## Ir5Ti (space group #65)
PBEsol results
K0: 343 GPa

## Nb3TeI7 (space group P3m1), sheet, 3 layers
HSE06+D3(BJ) results
remark: doubtful
ionisation energy: 3.94 eV

## (110) Pd2Sc3 surface (space group #123), 6.9-Å-thick slab
r²SCAN results
DOS within ~0.2 eV of EF: 0.982 states/eV per atom

## Al3ZnSr2 (space group #8)
r²SCAN results
lattice parameter along the a axis: 11.14 Å
lattice parameter b: 4.717 Å
cell parameter along the c axis: 7.866 Å

## MnTiF6 (space group R-3), neutral Ti vacancy, 32-atom cell, from the pure elements
r2SCAN+rVV10 results
remark: doubtful: it includes the strain energy of another functional's geometry
defect formation enthalpy ΔHf: 12.33 eV

## OsO2Cl2, substitutional selenium on the chlorine site (SeCl) in a sheet, on 1 of 8 sublattice sites
LDA results
DOS within ~0.4 eV of EF: 0.579 states/eV per atom
total spin moment ms of the cell: 0.003 Bohr magnetons
maximum local spin moment: 0.001 Bohr magnetons

## NiRu3Y4, film with its surfaces parallel to the (100) planes, around 7 Å thick, {110} surface in the parent cubic setting, substitutional Co on the outermost Ni sites
HSE06 results
remark: doubtful
DOS within ~0.2 eV of EF: 0.418 states/eV per atom

## CoRhRuMo (space group #25)
r²SCAN results
remark: doubtful: it includes the strain energy of another functional's geometry
energy relative to the composition-weighted average of MoRu2Co and MoRh2Co in their Pmm2 forms: 5.897 meV atom⁻¹

## Cu3Au-type Ir3V, substitutional arsenic on the iridium site (As_Ir), on 1 of 24 sublattice sites
r2SCAN+SOC results
remark: doubtful: it includes the strain energy of another functional's geometry
ΔE_sub: 1.67 eV

## AlCoLa2O6 (space group #148)
PBEsol results
mean atomic volume: 10.7 Å³/atom

## (010) PdScP surface (space group #62), 7.6-Å-thick slab
HISS results
ionisation energy: 4.38 eV

## ScLuO3 (space group #194)
PBEsol results
harmonic mean of the directional hole effective masses: 0.888 m_e
Hill-averaged shear modulus GH: 72.87 GPa
Young's modulus E in the Hill approximation: 191.1 GPa
elastic constant C11: 274.5 GPa
elastic constant C12: 146.4 GPa

## Sn3Pb4Te7 (space group #2), neutral tin-site vacancy (VSn) (site 1 of 2), pure-element reservoirs, 28-atom supercell
r²SCAN results
remark: doubtful: it includes the strain energy of another functional's geometry
defect formation enthalpy ΔHf: 0.77 eV

## (11-20) TiTa2SiC4 surface (space group #156), 4.9-Å-thick slab
HSE06 results
calculated band gap: 0.55 eV

## Ga2Sr3O6 (space group #139)
SevenNet-l3i5 (machine-learned potential) results
mean atomic volume: 14.1 Å³/atom

## Ba3AlN3 (space group P63/m)
HSE06 results
calculated band gap: 1.14 eV